Calculated properties

Q³ α-cristobalite SiO2(101) surface (4.9 SiOH nm⁻²), band of the torsion of OH bonded to Zr (one mode per cell) at the reacting site before the step Zr-O-H* + Hf(NMe2)4 → Zr-O-Hf(NMe2)3* + HNMe2 (earlier: ZrCl4 binds at O-H and loses Cl as HCl, then H2O replaces the grafted group's Cl with OH, releasing HCl (three times)), cell covering 1.6 square nanometres; rev-vdW-DF2 (remark: not checked against measurements; less sure, as it couples to atoms that were held); infrared intensity (per cell, field normal to the surface): 16 km/mol